First-principles data

HSE06 on r2SCAN geometries gives a Zn atom (neighbours O at 1.91, 1.97, 2.07 and 2.11 Å; nearest metal Ga at 2.85 Å; 5.99 Å from the defect) at an O vacancy (charge +1; the missing O was bonded to 2 Ga and 1 Zn; nearest metals Ga at 1.1 Å, Zn at 2.1 Å, Ga at 2.8 Å, Ga at 3.0 Å and Ga at 3.2 Å) in amorphous InGaZnO4 (remark: a learned potential made the glass; this form is never the stable one in HSE06) a net s spin on the atom (in its PAW sphere) of -0.001 electrons, a net p spin on the atom (in its PAW sphere) of 0.003 electrons and a net d spin on the atom (in its PAW sphere) of 0.012 electrons. r2SCAN predicts that a Ga atom (neighbours O at 1.85, 1.88, 1.90 and 1.96 Å; nearest metal Ga at 2.99 Å; 3.76 Å from the defect) at an O vacancy (charge +1; the missing O was bonded to 3 Ga; nearest metals Ga at 1.7 Å, Ga at 1.7 Å, Ga at 1.8 Å, Ga at 3.7 Å and Ga at 3.7 Å) in glassy Ga2O3 (remark: a learned potential made the glass; this form is never the stable one in HSE06) has a net s spin on the atom (in its PAW sphere) of 0.006 electrons, a net p spin on the atom (in its PAW sphere) of 0.005 electrons and a net d spin on the atom (in its PAW sphere) of 0.001 electrons. r2SCAN predicts that a Zn atom (neighbours O at 1.90, 1.96, 1.98 and 2.06 Å; nearest metal Zn at 3.00 Å; 2.45 Å from the defect) at an O vacancy holding two H (charge +1; as unbonded H and H on metal; the missing O was bonded to 3 Ga; nearest metals Ga at 1.7 Å, Ga at 2.1 Å, Ga at 2.5 Å, Ga at 3.0 Å and Ga at 3.4 Å) in amorphous Ga-Zn-O with Ga:Zn = 5:1 (remark: a learned potential made the glass; this form is never the stable one in HSE06) has a net s spin on the atom (in its PAW sphere) of -0.004 electrons, a net p spin on the atom (in its PAW sphere) of -0.003 electrons and a net d spin on the atom (in its PAW sphere) of 0.005 electrons. HSE06 on r2SCAN geometries predicts that an O atom (neighbours Ga at 1.92 Å (which has 3 O), Ga at 1.99 Å (4 O), Zn at 2.09 Å (5 O), In at 2.29 Å (5 O); 2.83 Å from the defect) at an O vacancy holding one H (charge 0; as H on metal; the missing O was bonded to 2 Ga and 1 Zn; nearest metals Ga at 1.7 Å, Zn at 1.9 Å, Ga at 1.9 Å, Ga at 2.9 Å and Zn at 3.5 Å) in amorphous oxide with a metal composition of In:Ga:Zn = 1:3:2 (remark: a learned potential made the glass; this form is never the stable one in HSE06) has a net s spin on the atom (in its PAW sphere) of 0.005 electrons and a net p spin on the atom (in its PAW sphere) of 0.031 electrons. LAK on r2SCAN geometries predicts that an In atom (neighbours O at 2.10, 2.15, 2.16, 2.16 and 2.19 Å; nearest metal In at 2.93 Å; 2.15 Å from the defect) at an O vacancy (charge +1; the missing O was bonded to 4 In; nearest metals In at 1.9 Å, In at 2.1 Å, In at 2.4 Å, In at 2.9 Å and In at 3.7 Å) in amorphous In-Zn-O with In:Zn = 5:1 (remark: a learned potential made the glass; it may ionize in a larger cell; this form is never the stable one in HSE06) has a net s spin on the atom (in its PAW sphere) of 0.016 electrons, a net p spin on the atom (in its PAW sphere) of 0.019 electrons and a net d spin on the atom (in its PAW sphere) of 0.009 electrons. HSE06 on r2SCAN geometries gives a Zn atom (neighbours O at 1.93, 1.96, 2.02 and 2.07 Å; nearest metal In at 2.86 Å; 4.72 Å from the defect) at an O vacancy holding one H (charge 0; as H on metal; the missing O was bonded to 2 In and 2 Zn; nearest metals In at 1.8 Å, In at 2.0 Å, In at 2.5 Å, Zn at 2.5 Å and Zn at 2.8 Å) in amorphous oxide with a metal composition of In:Ga:Zn = 5:1:6 (remark: a learned potential made the glass; it may ionize in a larger cell; this form is never the stable one in HSE06) a net s spin on the atom (in its PAW sphere) of 0.003 electrons, a net p spin on the atom (in its PAW sphere) of 0.002 electrons and a net d spin on the atom (in its PAW sphere) of 0.001 electrons. HSE06 on r2SCAN geometries gives an H atom (neighbours Zn at 1.80 Å (which has 3 O), Zn at 1.87 Å (4 O); nearest O at 2.13 and 2.31 Å) with the most spin in its sphere at an O vacancy holding two H (charge +1; as two H on metals; the missing O was bonded to 2 In and 2 Zn; nearest metals Zn at 2.0 Å, In at 2.0 Å, Zn at 2.2 Å, In at 2.9 Å and Ga at 3.0 Å) in amorphous oxide with a metal composition of In:Ga:Zn = 1:1:4 (remark: a learned potential made the glass; the structure isn't a minimum in HSE06; this form is never the stable one in HSE06) a net s spin on the atom (in its PAW sphere) of 0.217 electrons. LAK on r2SCAN geometries gives an O atom (neighbours Ga at 1.85 Å (which has 3 O), Ga at 1.86 Å (4 O), Zn at 1.99 Å (4 O); 2.88 Å from the defect) at an O vacancy (charge +1; the missing O was bonded to 1 In, 2 Ga and 1 Zn; nearest metals Ga at 1.8 Å, In at 2.4 Å, Ga at 2.4 Å, Zn at 2.4 Å and Ga at 3.5 Å) in amorphous oxide with a metal composition of In:Ga:Zn = 1:2:1 (remark: a learned potential made the glass; this form is never the stable one in HSE06) a net s spin on the atom (in its PAW sphere) of 0.006 electrons and a net p spin on the atom (in its PAW sphere) of 0.067 electrons. r2SCAN gives a Zn atom (neighbours O at 1.95, 1.97, 2.03 and 2.12 Å; H at 2.11 Å; nearest metal Zn at 2.91 Å; 2.11 Å from the defect) at interstitial H (charge 0; as H on metal; nearest metals Zn at 1.8 Å, Zn at 1.8 Å, Zn at 2.1 Å, Zn at 2.4 Å and Ga at 3.0 Å) in amorphous oxide with a metal composition of In:Ga:Zn = 1:3:6 (remark: a learned potential made the glass; the structure isn't a minimum in HSE06; this form is never the stable one in HSE06) a net s spin on the atom (in its PAW sphere) of -0.002 electrons, a net p spin on the atom (in its PAW sphere) of -0.001 electrons and a net d spin on the atom (in its PAW sphere) of 0.012 electrons. LAK on r2SCAN geometries predicts that a Ga atom (neighbours O at 1.84, 1.85 and 1.89 Å; nearest metal Zn at 2.93 Å; 1.84 Å from the defect) with the most spin in its sphere at an O vacancy (charge +1; the missing O was bonded to 1 Ga and 2 Zn; nearest metals Ga at 1.8 Å, Zn at 2.0 Å, Zn at 2.7 Å, Zn at 2.8 Å and Zn at 2.8 Å) in amorphous Ga-Zn-O with Ga:Zn = 1:5 (remark: a learned potential made the glass; this form is never the stable one in HSE06) has a net s spin on the atom (in its PAW sphere) of 0.097 electrons, a net p spin on the atom (in its PAW sphere) of 0.096 electrons and a net d spin on the atom (in its PAW sphere) of 0.006 electrons. LAK on r2SCAN geometries gives an O atom (neighbours Zn at 1.96 Å (which has 4 O), Zn at 2.00 Å (5 O), In at 2.19 Å (6 O), In at 2.31 Å (6 O); H at 2.23 Å; 2.23 Å from the defect) at interstitial H (charge 0; as H on metal; nearest metals Zn at 1.7 Å, In at 2.1 Å, In at 2.5 Å, Zn at 2.9 Å and Zn at 3.0 Å) in amorphous In-Zn-O with In:Zn = 1:2 (remark: a learned potential made the glass; the structure isn't a minimum in HSE06; this form is never the stable one in HSE06) a net s spin on the atom (in its PAW sphere) of 0.006 electrons and a net p spin on the atom (in its PAW sphere) of 0.144 electrons. LAK on r2SCAN geometries gives an O atom (neighbours Zn at 1.97 Å (which has 4 O), In at 2.02 Å (4 O), In at 2.23 Å (6 O), In at 2.48 Å (6 O); 2.42 Å from the defect) at an O vacancy (charge +1; the missing O was bonded to 2 In and 2 Zn; nearest metals Zn at 1.8 Å, Zn at 1.9 Å, In at 2.0 Å, In at 2.4 Å and Ga at 3.7 Å) in amorphous oxide with a metal composition of In:Ga:Zn = 2:1:1 (remark: a learned potential made the glass; it may ionize in a larger cell; this form is never the stable one in HSE06) a net s spin on the atom (in its PAW sphere) of 0.005 electrons and a net p spin on the atom (in its PAW sphere) of 0.046 electrons.